Compound; Symmetry; System; Theory; Remark; Result
rhombohedral Mg2RuGa3; R-3m, rhombohedral; -; PBEsol+DMFT; -; "highest long-lived on-site d-electron moment in the paramagnetic (PM) phase 0.098 μB; maximum equal-time d-shell moment 1.381 μB; ratio of the quasiparticle effective mass to the band mass 1.079"
trigonal Cr2SiMoC4; P3m1, trigonal; at the lattice parameters of Ti2SiMoC4; PBEsol+DMFT; -; "highest long-lived on-site d-electron moment in the paramagnetic (PM) phase 1.963 μB; maximum equal-time d-shell moment 2.579 μB"
monoclinic VMoGe4; C2/m, monoclinic; -; PBEsol+DMFT; -; "highest long-lived on-site d-electron moment in the paramagnetic (PM) phase 0.295 μB; maximum equal-time d-shell moment 1.886 μB; ratio of the quasiparticle effective mass to the band mass 1.231"
monoclinic PdPtAuCu2; Cm, monoclinic; -; PBEsol+DMFT; -; "highest long-lived on-site d-electron moment in the paramagnetic (PM) phase 0.017 μB; maximum equal-time d-shell moment 0.652 μB; ratio of the quasiparticle effective mass to the band mass 1.012"
O1-NiO2; P-3m1; -; PBEsol+DMFT; -; "highest long-lived on-site d-electron moment in the paramagnetic (PM) phase 0.000 μB; maximum equal-time d-shell moment 1.198 μB"
orthorhombic CoSi; Pnma, orthorhombic; -; PBEsol+DMFT; -; "highest long-lived on-site d-electron moment in the paramagnetic (PM) phase 0.186 μB; maximum equal-time d-shell moment 1.337 μB; ratio of the quasiparticle effective mass to the band mass 1.426"
TiTa2AlC2; P63/mmc; -; PBEsol+DMFT; -; "highest long-lived on-site d-electron moment in the paramagnetic (PM) phase 0.000 μB; maximum equal-time d-shell moment 1.519 μB; ratio of the quasiparticle effective mass to the band mass 1.017"
tetragonal Ni5SbTe2; I4/mmm, tetragonal; external pressure of 8 GPa; PBEsol+DMFT; -; "highest long-lived on-site d-electron moment in the paramagnetic (PM) phase 0.077 μB; maximum equal-time d-shell moment 0.968 μB; ratio of the quasiparticle effective mass to the band mass 1.334"
Ti2Cu2C; R-3m; on the lattice of Ti2Au2C; PBEsol+DMFT; -; "highest long-lived on-site d-electron moment in the paramagnetic (PM) phase 0.122 μB; maximum equal-time d-shell moment 1.572 μB; ratio of the quasiparticle effective mass to the band mass 1.112"
Ca2HfVN4; P2/m; -; PBEsol+DMFT; -; "highest long-lived on-site d-electron moment in the paramagnetic (PM) phase 0.583 μB; maximum equal-time d-shell moment 1.695 μB; ratio of the quasiparticle effective mass to the band mass 1.594"
tetragonal Ti2ZrNi4Sb4; I-42m, tetragonal; -; PBEsol+DMFT; -; "highest long-lived on-site d-electron moment in the paramagnetic (PM) phase 0.032 μB; maximum equal-time d-shell moment 1.625 μB"
Sr2ZrTiO6; Pm; -; PBEsol+DMFT; -; "highest long-lived on-site d-electron moment in the paramagnetic (PM) phase 0.047 μB; maximum equal-time d-shell moment 1.200 μB"
NiAlGa; Amm2; -; PBEsol+DMFT; -; "highest long-lived on-site d-electron moment in the paramagnetic (PM) phase 0.038 μB; maximum equal-time d-shell moment 0.960 μB; ratio of the quasiparticle effective mass to the band mass 1.104"
cubic Ni7Ge; Fm-3m, cubic; -; PBEsol+DMFT; -; "highest long-lived on-site d-electron moment in the paramagnetic (PM) phase 0.278 μB; maximum equal-time d-shell moment 1.044 μB; ratio of the quasiparticle effective mass to the band mass 1.951"
Cd2Mn3SSe4; R3m; -; PBEsol+DMFT; not the ground state; "highest long-lived on-site d-electron moment in the paramagnetic (PM) phase 4.819 μB; maximum equal-time d-shell moment 4.837 μB"
cubic BaMoO3; -; -; PBEsol+DMFT; -; "highest long-lived on-site d-electron moment in the paramagnetic (PM) phase 0.596 μB; maximum equal-time d-shell moment 1.803 μB; ratio of the quasiparticle effective mass to the band mass 1.611"